Calculations on the (101) surface of FeIn2Se4 (I-42m) (10.3 Å film) with r2SCAN+rVV10 yield a net magnetic moment μ of 0.6 Bohr magnetons per atom. With DFT (LDA), we obtain for a (001) surface slab of SrMgZn (thickness ≈ 8 Å, indices referred to the ordered cell, Eu substituted for the outermost Sr) a net magnetic moment μ of 2.4 Bohr magnetons per atom. With PBEsol+SOC, we obtain for Mn2HfWO8 (Cmmm, No. 65) (remark: not the ground state) a net magnetic moment μ of 0.7 Bohr magnetons per atom. Calculations on the (0001) surface of CrIr3 (P63/mmc) (8.5 Å film) with DFT (LDA) yield a net magnetic moment μ of 0.1 Bohr magnetons per atom. Calculations on the (0001) surface of Mn3Sn (P63/mmc) (6.4 Å film) with DFT-PBEsol yield a net magnetic moment μ of 1.4 Bohr magnetons per atom. Calculations on the (100) surface of MoRh2Co (I4/mmm) (7.5 Å film) with DFT-r2SCAN yield a net magnetic moment μ of 0.5 Bohr magnetons per atom. With DFT-r2SCAN, we obtain for Mn2PdPtTe8 (C2/m, No. 12) a net magnetic moment μ of 0.5 Bohr magnetons per atom. Calculations on Co2Pt2Ni3 (C2/m, No. 12) with DFT-HSE06 yield a net magnetic moment μ of 1.1 Bohr magnetons per atom.